Computed values

Formula & Space group & Case & Method & Remark & Density of states within about 0.4 eV of the Fermi energy [states/eV per atom] \\
\hline
Cd$_6$S$_3$Se$_2$Te & P4/mmm & P = 6 GPa & LDA & doubtful & 0.169 \\